Q: What does GGA-PBEsol give for ZnPtTi (P-3m1)?
A: The DOS within ~0.2 eV of EF is 0.368 states/eV per atom, the direction-averaged ωp is 2.872 eV, the Drude ħω_p (ab-plane component) is 3.109 eV, the intraband plasma frequency ωp (E ∥ c) is 2.327 eV, the ⟨ρλ⟩ (orientational average) is 24.25 10⁻¹⁶ Ω m² and the ρλ figure of merit for basal-plane transport is 20.87 10⁻¹⁶ Ω m².

Q: What does evGW0@r²SCAN give for Ga4GeAs2Se (I-42m)?
A: The calculated energy gap is 1.44 eV.